Simulation summary

compound; system; functional; remark; result
rock salt Al0.75Sc0.25N with Si on 2.08% of the cation sites and C on 2.08% of the anion sites; stress-free, one quasi-random Al35Sc12SiCN47 cell; DFT-r2SCAN; not checked against measurements; cell parameter a 4.177 Å
perovskite CaTiO₃ with 1 Zn and 2 Nb both substituting for Ti per 8 formula units; lowest arrangement found, stress-free, space group P1, pseudocubic axes a ≤ b ≤ c; DFT (LDA); not checked against measurements; "lattice parameter along the a axis 3.786 Å; b 3.804 Å; unit cell parameter c 3.818 Å; volume per f.u. 54.95 Å^3; ⟨B–X–B⟩ angle (B = octahedral cation, X = bridging anion) 150.9 deg; largest cell-angle deviation Δθ_max from 90° 1.6 deg"